amorphous SiO₂ with 4.1 OH/nm², full inhibitor layer of isopropanol (bound by iPrOH → C3H7O* + H*, opening a bond of the surface), supercell area 1.45 nm², surface density 1.4 molecules per nm² by optB88-vdW//r2SCAN+rVV10 (remark: r2SCAN+rVV10 missed its lab check on layers' densities and losses; one more molecule would fit; one patch of a glass that a learned potential made; sensitive to the site; the layer with a gap isn't in its best packing; the slab has a lower form; this layer may not form) → reaction energy for refilling the vacancy left by the most weakly bound molecule -2.15 eV
gas-phase reaction Ru(chd)(CO)2 + Si(OH)(CH3)(OSiH3)2 → RuH(OSi(CH3)(OSiH3)2)(chd)(CO)2, second reactant: a molecular model of a silanol beside a methyl; surface modeled: a low-k organosilicate; chd: 1,3-cyclohexadiene by transition-state theory with Eckart tunneling on ωB97M-V//ωB97X-D3(BJ) (remark: not checked against measurements; part of the path wasn't followed, so the barrier may be higher) → common logarithm of the limiting high-pressure reaction probability per collision at 100 °C -15.9, common logarithm of the limiting high-pressure reaction probability per collision at 200 °C -14.4, common logarithm of the limiting high-pressure reaction probability per collision at 300 °C -13.3, common logarithm of the limiting high-pressure reaction probability per collision at 400 °C -12.5
Ru(cyclo[CCHCHCHCHCH])(chd) adsorbed on Ru(0001) precovered with 7.5 CO per nm², 1.59 nm² cell, chd: 1,3-cyclohexadiene by optB88-vdW//rev-vdW-DF2 (remark: the same calculation in rev-vdW-DF2 missed its lab check on clean surfaces) → reaction energy of formation from solid ruthenium, gaseous CH₄ and gaseous H₂ 10.89 eV, change in adsorption energy relative to the clean surface (positive = weaker binding) 0.69 eV
am-InGaZnO₄, Ga atom (bonded to 5 O; 3.94 Å from the defect) at interstitial H (charge +1; as a hydroxyl; nearest metals Zn at 2.3 Å, Zn at 2.4 Å, Zn at 2.5 Å, In at 2.5 Å and In at 2.7 Å) by DFT-r2SCAN (remark: such values missed their lab check; a learned potential made the glass) → gallium-71 quadrupolar coupling C_Q -18.0 MHz, asymmetry η_Q of the quadrupole coupling tensor 0.64
P-for-Ta substitution in amorphous TaN, site-averaged by RPBE on r2SCAN geometries (remark: not checked against measurements; a learned potential made the glass) → energy of substitution with P and Ta chemical potentials taken from the bulk elements 2.41 eV
clean Mo(110) surface, MoO2Cl2 adsorbed on a full inhibitor layer of butanoic acid (bound by nPrCOOH → C4H7O* + O* + ½ H2; 3.9 per nm²), in-plane cell area 1.54 nm² by r2SCAN+rVV10 (remark: not checked against measurements; it binds more strongly between the inhibitors; the inhibitors move aside, over an unknown barrier) → ΔE_ads for the molecularly adsorbed state (negative = stable) -1.42 eV
AlI adsorbed on Al/Ni-terminated NiAl(110) precovered with 10.7 O per nm², 0.94 nm² cell by optB88-vdW//rev-vdW-DF2 (remark: the same calculation in rev-vdW-DF2 missed its lab check on clean surfaces; the surface itself rearranges) → adsorption energy ΔE_ads (exothermic negative) -3.84 eV, change in adsorption energy relative to the clean surface (positive = weaker binding) -1.48 eV
δ-ZnCl2(100), reaction Zn* + 2 Cl* + 2 HCOOH(g) → Zn vacancy + Zn(HCOO)2(g) + 2 HCl(g) at a top Zn atom (originally bonded to 4 Cl), 1.82 nm² cell by r2SCAN+rVV10 (remark: this method missed its lab check on which materials etch) → energy change of the overall reaction per etched atom 3.38 eV
the gas-phase oxidative addition NbCp(CO)3 + SiH4 → NbH(SiH3)Cp(CO)3 by ωB97X-D3(BJ) → entropy of reaction at 298 K and 1 bar -147.7 J/(mol K), zero-point energy correction to the reaction enthalpy 5.4 kJ/mol
initially bare Si(100), with buckled dimers (p(2×2)), then modified (added HCl: 6.8 per nm²), recoil ejection of SiCl3 from the surface, kick along the outward normal to the group SiCl3 as a whole, which has 1 Si-Si bond to the surface and whose Si lies 1.03 Å below the highest atom, 1.18 nm² cell at 0 K, one trajectory after a recoil of 4.343 eV by r2SCAN molecular dynamics → Δr_max of the slab atoms as the ejected SiCl₃ comes clear 0.79 Å
monoclinic HfO2, Tc-for-Hf substitution, total spin moment of 1 μB in the -2 charge state and 0 μB in the -3 charge state by HISS (remark: one charge is never the lowest (negative U); a lower electronic state was found; the host also self-traps holes; such values missed their lab check) → vertical PL energy, valence band hole captured by the defect at q = -3 4.69 eV
isolated TiO₂(001) slab of 6 cation layers cleaved from bulk anatase (I41/amd), -2% in-plane biaxial strain, unpassivated by one-shot HSE06 on r2SCAN+rVV10 orbitals and geometries (remark: not checked against measurements; these methods wrongly put other TiO2 phases below rutile) → energy relative to the bulk rutile (P42/mnm) phase without strain 211.6 meV per cation, energy of the equally strained crystal that it was cut from relative to the bulk rutile (P42/mnm) phase without strain -76.3 meV per cation
amorphous indium gallium zinc oxide with an atomic ratio of In:Ga:Zn = 2:1:1, O atom (bonded to 1 In and 3 Zn; 3.08 Å from the defect) at interstitial H (charge +1; as a hydroxyl; nearest metals Zn at 2.4 Å, Ga at 2.5 Å, In at 2.6 Å, In at 2.7 Å and In at 2.7 Å) by HSE06 on r2SCAN geometries (remark: such values missed their lab check; a learned potential made the glass) → C_Q(¹⁷O) -3.02 MHz
unsupported ultrathin film of rutile-phase GeO₂ (P42/mnm) consisting of 4 cation planes parallel to (110), in-plane lattice constants optimized, areas taken before relaxation, unpassivated by one-shot HSE06 on r2SCAN+rVV10 orbitals and geometries (remark: not checked against measurements) → E_surf (mean of both faces) 0.96 J m-2, ΔE vs. bulk rutile (P42/mnm) 268.6 meV per cation
clean W(110) surface, C atom (in C8H23N4Zr; bonded to 3 H and N; one of 7 alike) of reacted Zr(NMe2)4 (split into C8H23N4Zr (on W) and H (on W)), surface coverage 0.88 nm⁻² by r2SCAN+rVV10 (remark: other products may be lower) → bond length d(C-H) 1.10 Å, bond length d(C-N) 1.47 Å, height above the topmost non-hydrogen atom of the adsorbate-free surface 3.0 Å
Rh (space group Fm-3m), free-standing 1.1 nm thick (111) film, 5 atomic layers, with 8 N atoms/nm² adsorbed in an ordered layer on the top face by DFT-r2SCAN (remark: magnetic here, unlike the bulk, perhaps spuriously; the adsorbed layer is unstable against desorbing as molecules) → adsorption height of N relative to the highest film atom 1.07 Å, closest contact distance from adsorbed nitrogen to any rhodium atom 1.84 Å